Computed values

Formula	Space group	System	Method	Remark	Result
alpha-Al2O3	-	interstitial ruthenium atom, charge +3, spin 1/2, about C1 symmetry, nucleus: Ru with 6 O at 1.93 to 2.07 Å and 1 Al at 2.26 Å, part of the defect and with the most spin	DD-PBE0 on HSE06 geometries	-	local spin population from Voronoi analysis 0.824 electrons
clean surface of amorphous HfO2	-	etch step ClF3(g) → ClF (near the surface, with no covalent bond to it) + F (on 1 Hf) + F (on 1 O) (ClF3 breaking its Cl-F bond), 1.19 nm² supercell	ωB97M-V//r2SCAN+rVV10	not checked against measurements; one patch of a glass that a learned potential made	energy of the lowest-lying product found for the same dissociation relative to the separated reactants (connectivity may differ from that written) -2.93 eV
a single Os adatom on Cu(110)	-	-	RPBE	the same calculation in r2SCAN+rVV10 missed its lab check on barriers; the adatom is metastable, as it's lower once it enters or rearranges the surface	adatom–substrate atom exchange barrier 0.212 eV
S diffusion along the (10-12)[1-210] symmetric tilt grain boundary in hcp Ru	-	-	r2SCAN	this method missed its lab check	energy of the segregated solute minus that at its most stable site in bulk Ru -1.45 eV
the reaction TaCp(NH)(CO)* → TaCp(NH)* + CO* on N-terminated ε-TaN(10-11)	-	-	optB88-vdW//rev-vdW-DF2	the same calculation in rev-vdW-DF2 missed its lab check	activation energy (Ea) relative to the adsorbed reactant state 1.07 eV
α-cristobalite SiO2(101) surface with a single-silanol density of 4.9 nm⁻²	-	reaction O-H* + V(NEtMe)4 → O-V(NEtMe)3* + HNEtMe (first ligand exchange), 1.63 nm² supercell	r2SCAN+rVV10	the saddle covers only a later part of the step	q_Bader of the reacting O atom at the TS -1.59 e; q_Bader of the reacting H atom at the TS 0.47 e; q_Bader of the reacting V atom at the TS 1.89 e; q_Bader of the reacting N atom at the TS -1.16 e
one scandium atom on an unsupported, defect-free monolayer of InSe	-	-	HSE06+rVV10 on r2SCAN+rVV10 geometries	the same calculation in r2SCAN+rVV10 missed its lab check; a lower state that displaces an atom of the sheet isn't counted	Eb at the lowest-energy site, relative to the free atom (positive = bound) 2.85 eV
β-Ga2O3	#12	iron dopant on a gallium site complexed with a sulfur dopant on an oxygen site, lowest-energy configuration for each charge state	r2SCAN	the supercell may bias an open shell's anisotropy; not checked against measurements	slope of the defect formation energy versus biaxial strain in the (001) plane (tensile positive) for charge state 0 -133 meV/%; dE_f/dε (uniaxial stress ∥ [100], tensile ε > 0, q = 0) -12 meV/%
rutile GeO2	P42/mnm	Hg on Ge's site, charge 0, spin 1, about D2h symmetry, nucleus: Ge with 6 O at 1.84 to 1.93 Å, 2.95 Å from the atom with the most spin, mean of 2 alike	r2SCAN on HSE06 geometries	-	⁷³Ge quadrupolar coupling constant -26.4 MHz; local spin population from Voronoi analysis -0.003 electrons
the reaction NH* + O* → OH* + N* on Al-terminated NiAl(100)	-	-	harmonic transition-state theory on optB88-vdW//rev-vdW-DF2	the same calculation in rev-vdW-DF2 missed its lab check on barriers	200 °C forward rate constant per site at unit coverages, log10(k/s⁻¹) -0.9; 300 °C forward rate constant per site at unit coverages, log10(k/s⁻¹) 1.5; 400 °C forward rate constant per site at unit coverages, log10(k/s⁻¹) 3.2; log10 of the reverse reaction rate per site in s⁻¹ at unit coverages and 300 °C 3.9
amorphous InGaO_x (In/Ga = 2/1)	-	O atom (bonded to 3 In; 2.39 Å from the defect) at interstitial H (charge -1; as H on metal; nearest metals In at 1.8 Å, In at 1.8 Å, Ga at 3.0 Å, Ga at 3.1 Å and In at 3.3 Å)	r2SCAN	such values missed their lab check; a learned potential made the glass; usually not the lowest form at this charge	NQCC C_Q for ¹⁷O 6.23 MHz; η (EFG) 0.48
1L-WSe2 on polar 1L-CuBiP2Se6	-	commensurate 2×2 on 1×1 cell with the polar layer strained, on reversal of that layer's dipole to point toward WSe2 instead of away	HSE06-D3(BJ) on r2SCAN+rVV10 geometries	not checked against measurements	ESP step change (top-side vacuum minus bottom-side vacuum) 0.579 V
GaAs	#216	Al substituting for Ga at the As core of a 90° Shockley partial, Burgers vector 1/6⟨112⟩, line along ⟨110⟩, glide plane (111), core structure: glide set, with the double-period reconstruction, one defect per 16.0 Å of line	r2SCAN	not checked against measurements	(0/-2) transition level above the bulk valence band maximum for the defect at the dislocation core 0.62 eV; (-2/-3) transition level above the bulk valence band maximum for the defect at the dislocation core 0.72 eV
Zr4Al3	#191	interstitial carbon atom complexed with a vacant aluminum site, in a hole beside the vacant site	LAK + defect scattering theory	not checked against measurements	direction-averaged residual resistivity per atomic percent in the dilute limit 65.5 μΩ cm per at.%
bare buckled-dimer Si(100)-p(2×2) + H (3.4 nm⁻²)	-	recoil ejection of H from the surface, H recoil perpendicular to and away from the surface, outermost site, 1 H–Si surface bond, cell area 1.18 nm², 0 K	r2SCAN+rVV10 on r2SCAN geometries	the same calculation in r2SCAN missed its lab check on differences between elements' cohesive energies	energy to remove a neutral H atom to infinity without relaxation 3.51 eV
GaSb (F-43m) with Sn on 3.12% of the Sb sites (5.5×10²⁰ cm⁻³)	-	periodic array of neutral dopants, at the undoped r2SCAN+rVV10 lattice	r2SCAN	not checked against measurements	calculated bandgap shift caused solely by the dopants' lattice strain 0.002 eV
CCTBA adsorbed on bare Ti(0001)	-	undissociated, 0.84 molecules/nm²	r2SCAN+rVV10	partly dissociated, with a bond stretched by over 18%; may include a change of the slab's magnetic state; the slab's magnetism is unchecked; the slab's magnetism is probably much exaggerated; at best metastable, as a reacted form is lower in r2SCAN+rVV10	shortest Co(adsorbate)-Ti(surface) bond length 2.47 Å; shortest C(adsorbate)-Ti(surface) bond length 2.06 Å; shortest O(adsorbate)-Ti(surface) bond length 2.02 Å; largest Co-C bond length change, adsorbed minus free molecule 1.031 Å; largest change in Co-Co bond length on adsorption 0.347 Å; largest C-O bond length change, adsorbed minus free molecule 0.257 Å
bilayer of GaSe-type GaInTe2 (Te-Ga-In-Te from the bottom) in AbbA CaaC stacking	-	registry given bottom first, anions in caps	HSE06 on r2SCAN+rVV10 geometries	not checked against measurements	valence band maximum with respect to the top-side vacuum level, at 0.12 of the Γ→K distance -5.516 eV; proportion of the valence-band-edge state localised in layer 1 from the bottom 44 %; proportion of the valence-band-edge state localised in layer 2 from the bottom 56 %; E_CBM at M w.r.t. the vacuum above the top surface -3.970 eV; fraction of the CBM probability density in layer 1 from the bottom 54 %; fraction of the CBM probability density in layer 2 from the bottom 46 %
reaction CH3CH(CH3)CH3* → CH3CH(CH2)CH3* + H* on Al-terminated γ-TiAl(110) precovered with 4.4 Al(CH3) per nm²	-	supercell area of 1.37 nm²	harmonic transition-state theory on RPBE//rev-vdW-DF2	the reactant is unbound in this method, so this means little	lg(k_fwd/s⁻¹) at 200 °C -9.9; lg(k_fwd/s⁻¹) at 300 °C -6.1; lg(k_fwd/s⁻¹) at 400 °C -3.4
amorphous InGaO_x (In/Ga = 1/5)	-	Ga atom (bonded to 5 O; 3.76 Å from the defect) at interstitial H (charge -1; as H on metal; nearest metals Ga at 1.6 Å, Ga at 2.1 Å, In at 2.9 Å, Ga at 3.0 Å and Ga at 3.0 Å)	r2SCAN	such values missed their lab check; a learned potential made the glass; usually not the lowest form at this charge	gallium-71 quadrupolar coupling C_Q 20.8 MHz; η (EFG) 0.89
nonpolar orthorhombic Pbcn polymorph of HfO2 at an La cation fraction of 6.25% and a compensating O-vacancy site fraction of 1.56%	-	epitaxial constraint: polar phase (001), biaxial strain -1%, orientation of lowest energy for this phase, 1 SQS, Hf30La2O63	r2SCAN	not checked against measurements	calculated band gap (counting any defect levels) 3.90 eV
clean (100) surface of MgO	-	surface Mg atom (bonded to 5 O, and to O of the adsorbate; 0.1 Å above the adsorbate-free surface's top heavy atom; one of 4 alike) beside intact adsorbed Si(OEt)4, adsorbed at an areal density of 0.71/nm²	r2SCAN ΔSCF on r2SCAN+rVV10 geometries	its lab check passed, but had no case like this	Mg 2p3/2 chemical shift referenced to the substrate's own Mg 2p3/2 line 0.61 eV; initial-state contribution to the Mg 2p3/2 core-level shift relative to the substrate peak 0.46 eV; relaxation contribution to the Mg 2p3/2 chemical shift with respect to the substrate peak 0.15 eV
OH/H-terminated Ge(100)-(2×1) (one of each per dimer, all OH on the same side of the dimer row)	-	C atom (in C9H21O3Ti; bonded to 3 H and C; one of 6 alike) of the adsorbed product of the step O-H* + Ti(OiPr)4 → O-Ti(OiPr)3* + iPrOH, adsorbed at an areal density of 0.78/nm²	HSE06 ΔSCF on r2SCAN+rVV10 geometries	not checked against measurements; the product may have lower forms	core-level C 1s binding-energy shift (relative to C bonded to 3 H and C in gaseous Ti(OiPr)4) -0.66 eV
SiCl3OH(ads) → SiCl3(ads) + OH(ads) on Mo/Si-terminated t-MoSi2(110)	-	-	optB88-vdW//rev-vdW-DF2	the same calculation in rev-vdW-DF2 missed its lab check	activation energy (Ea) relative to the adsorbed reactant state 0.92 eV; apparent activation energy relative to the gas-phase reactant -0.84 eV